DFT results

With DFT-r2SCAN, we obtain for IrRh4Mg (C2/m, #12) a V/N of 14 Å^3/atom.
Calculations on CdAgNaCl4 (Imma, #74) with r2SCAN+rVV10 yield an E above hull of 23 meV per atom, a cohesive energy of the solid of 2.95 eV/atom and a ρ_calc of 3.72 g/cm3.
With r2SCAN+rVV10 shifted to the HSE06 gap, we obtain for KGaCl4 (Pnna) an energy at which direct absorption first reaches 1 per micrometre of 6.13 eV, a calculated absorption threshold measured from the band-gap energy of 0.17 eV, an energy at which direct absorption first reaches 10 per micrometre of 6.61 eV, a direct-transition absorption coefficient α(589 nm) of 0.00 per μm and an ideal solar cell efficiency for a 0.5 μm thick absorber with direct absorption only of 0.0 %.
With DFT-r2SCAN, we obtain for GaMn2C (R-3m, #166) an ε″ (interband, 3 eV) of 17 and an ε″ (interband, 5 eV) of 14.